Simulation summary

amorphous In-Ga-Zn oxide (In:Ga:Zn = 5:1:3), O atom (bonded to 3 In; 2.92 Å from the defect) at an O vacancy holding one H (charge -1; as H on metal; the missing O was bonded to 3 In and 1 Zn; nearest metals In at 1.7 Å, Zn at 2.1 Å, In at 2.5 Å, In at 2.6 Å and In at 3.4 Å) / r²SCAN (remark: not checked against measurements; a learned potential made the glass; it may ionize in a larger cell; metals trap two of the electrons, and in HSE06 such forms are almost never as stable as charge +1; without the cell's charged background, about 0.2 eV higher per unit of positive charge; with the core hole its sign may differ) / initial-state O 1s binding-energy shift (relative to its element's mean in the defect-free film): -0.50 eV / initial-state O 1s binding-energy shift (relative to the same atom without the defect): -0.24 eV
amorphous oxide with a metal composition of In:Ga:Zn = 2:1:1, O atom (bonded to 4 In; 3.60 Å from the defect) at interstitial H (charge +1; as a hydroxyl; nearest metals Zn at 2.5 Å, In at 2.5 Å, In at 2.6 Å, Ga at 2.7 Å and In at 3.1 Å) / r²SCAN (remark: not checked against measurements; a learned potential made the glass; without the cell's charged background, about 0.2 eV higher per unit of positive charge; with the core hole its sign may differ) / initial-state O 1s binding-energy shift (relative to its element's mean in the defect-free film): -0.20 eV / initial-state O 1s binding-energy shift (relative to the same atom without the defect): -0.24 eV
a-InGaZnO₄ at a low density of 5.24 g/cm³, O atom (bonded to 1 In, 2 Ga and 1 Zn; 3.80 Å from the defect) at an O vacancy holding one H (charge -1; as H on metal; the missing O was bonded to 1 Ga and 2 Zn; nearest metals Zn at 1.3 Å, Zn at 1.6 Å, Ga at 1.7 Å, In at 3.1 Å and Zn at 3.5 Å) / r²SCAN (remark: not checked against measurements; a learned potential made the glass; metals trap two of the electrons, and in HSE06 such forms are almost never as stable as charge +1; without the cell's charged background, about 0.2 eV higher per unit of positive charge; with the core hole its sign may differ) / initial-state O 1s binding-energy shift (relative to its element's mean in the defect-free film): -0.40 eV / initial-state O 1s binding-energy shift (relative to the same atom without the defect): 0.10 eV
amorphous oxide with a metal composition of In:Ga:Zn = 3:1:2, O atom (of a hydroxyl; neighbours In at 2.20 Å (which has 6 O), In at 2.23 Å (6 O), In at 2.27 Å (5 O); H at 0.999 Å; 1.0 Å from the defect) at interstitial H (charge +1; as a hydroxyl; nearest metals In at 2.6 Å, In at 2.6 Å, In at 2.7 Å, Ga at 2.8 Å and Ga at 2.9 Å) / r²SCAN (remark: not checked against measurements; a learned potential made the glass; without the cell's charged background, about 0.2 eV higher per unit of positive charge; with the core hole its sign may differ) / initial-state O 1s binding-energy shift (relative to its element's mean in the defect-free film): 0.78 eV / initial-state O 1s binding-energy shift (relative to the same atom without the defect): 1.46 eV
amorphous ternary oxide containing gallium and zinc in a mole ratio of 2 to 1, O atom (bonded to 2 Ga and 2 Zn; to 1 Ga and 2 Zn without the defect; 3.93 Å from the defect) at interstitial H (charge -1; as H on metal; nearest metals Zn at 1.7 Å, Zn at 1.8 Å, Zn at 1.9 Å, Ga at 3.1 Å and Ga at 3.5 Å) / r²SCAN (remark: not checked against measurements; a learned potential made the glass; usually not the lowest form at this charge; includes a lasting rearrangement of the glass; without the cell's charged background, about 0.2 eV higher per unit of positive charge; with the core hole its sign may differ) / initial-state O 1s binding-energy shift (relative to its element's mean in the defect-free film): -0.01 eV / initial-state O 1s binding-energy shift (relative to the same atom without the defect): 0.49 eV
amorphous ternary oxide containing indium and gallium in a mole ratio of 1 to 5, O atom (bonded to 3 Ga; 3.50 Å from the defect) at an O vacancy holding two H (charge +2; as one H on metal and a hydroxyl; the missing O was bonded to 1 In and 3 Ga; nearest metals Ga at 1.9 Å, Ga at 2.2 Å, Ga at 2.3 Å, In at 2.5 Å and Ga at 3.6 Å) / r²SCAN (remark: not checked against measurements; a learned potential made the glass; without the cell's charged background, about 0.2 eV higher per unit of positive charge; with the core hole its sign may differ) / initial-state O 1s binding-energy shift (relative to its element's mean in the defect-free film): -0.55 eV / initial-state O 1s binding-energy shift (relative to the same atom without the defect): 0.15 eV
amorphous-phase Ga₂O₃, O atom (bonded to 3 Ga; 2.67 Å from the defect) at an O vacancy holding one H (charge +1; as H on metal; the missing O was bonded to 3 Ga; nearest metals Ga at 1.8 Å, Ga at 1.8 Å, Ga at 2.6 Å, Ga at 3.1 Å and Ga at 3.4 Å) / r²SCAN (remark: not checked against measurements; a learned potential made the glass; without the cell's charged background, about 0.2 eV higher per unit of positive charge; with the core hole its sign may differ) / initial-state O 1s binding-energy shift (relative to its element's mean in the defect-free film): 0.53 eV / initial-state O 1s binding-energy shift (relative to the same atom without the defect): 0.41 eV
amorphous oxide with a metal composition of In:Ga:Zn = 1:1:2, O atom (bonded to 2 Ga and 2 Zn; 3.40 Å from the defect) at interstitial H (charge -1; as H on metal; nearest metals Zn at 1.6 Å, Zn at 1.9 Å, Zn at 2.6 Å, Ga at 2.8 Å and Zn at 3.2 Å) / r²SCAN (remark: not checked against measurements; a learned potential made the glass; usually not the lowest form at this charge; without the cell's charged background, about 0.2 eV higher per unit of positive charge; with the core hole its sign may differ) / initial-state O 1s binding-energy shift (relative to its element's mean in the defect-free film): 1.24 eV / initial-state O 1s binding-energy shift (relative to the same atom without the defect): -0.13 eV
amorphous oxide with a metal composition of In:Ga:Zn = 1:2:1, O atom (bonded to 3 Ga; 3.63 Å from the defect) at an O vacancy holding two H (charge 0; as two H on metals; the missing O was bonded to 1 Ga and 3 Zn; nearest metals Zn at 1.7 Å, Zn at 1.9 Å, Zn at 1.9 Å, Ga at 2.4 Å and In at 3.5 Å) / r²SCAN (remark: not checked against measurements; a learned potential made the glass; includes a lasting rearrangement of the glass; with the core hole its sign may differ) / initial-state O 1s binding-energy shift (relative to its element's mean in the defect-free film): 0.65 eV / initial-state O 1s binding-energy shift (relative to the same atom without the defect): 0.11 eV
amorphous oxide with a metal composition of In:Ga:Zn = 2:2:1, O atom (bonded to 2 In and 1 Zn; 3.31 Å from the defect) at interstitial H (charge -1; as a hydroxyl; nearest metals Zn at 2.5 Å, In at 2.7 Å, Zn at 2.7 Å, In at 3.0 Å and Ga at 3.1 Å) / r²SCAN (remark: not checked against measurements; a learned potential made the glass; metals trap two of the electrons, and in HSE06 such forms are almost never as stable as charge +1; without the cell's charged background, about 0.2 eV higher per unit of positive charge; with the core hole its sign may differ) / initial-state O 1s binding-energy shift (relative to its element's mean in the defect-free film): -0.32 eV / initial-state O 1s binding-energy shift (relative to the same atom without the defect): 0.33 eV
amorphous ternary oxide containing gallium and zinc in a mole ratio of 1 to 5, O atom (bonded to 1 Ga and 3 Zn; 3.37 Å from the defect) at interstitial H (charge +1; as a hydroxyl; nearest metals Zn at 2.3 Å, Zn at 2.4 Å, Zn at 2.5 Å, Zn at 2.7 Å and Zn at 2.7 Å) / r²SCAN (remark: not checked against measurements; a learned potential made the glass; includes a lasting rearrangement of the glass; without the cell's charged background, about 0.2 eV higher per unit of positive charge; with the core hole its sign may differ) / initial-state O 1s binding-energy shift (relative to its element's mean in the defect-free film): 0.77 eV / initial-state O 1s binding-energy shift (relative to the same atom without the defect): 0.12 eV
amorphous ternary oxide containing indium and gallium in a mole ratio of 3 to 1, O atom (bonded to 2 In and 1 Ga; 2.76 Å from the defect) at interstitial H (charge -1; as H on metal; nearest metals In at 1.8 Å, In at 2.1 Å, In at 3.1 Å, In at 3.5 Å and In at 3.7 Å) / r²SCAN (remark: not checked against measurements; a learned potential made the glass; usually not the lowest form at this charge; without the cell's charged background, about 0.2 eV higher per unit of positive charge; with the core hole its sign may differ) / initial-state O 1s binding-energy shift (relative to its element's mean in the defect-free film): -0.21 eV / initial-state O 1s binding-energy shift (relative to the same atom without the defect): -0.22 eV